First-principles data

formula; symmetry; functional; modulus of rigidity (G) [GPa]; Young modulus [GPa]
Fe₄H₄Li₁₂O₃₂P₇Sb; No. 1; r²SCAN+U; 37; 95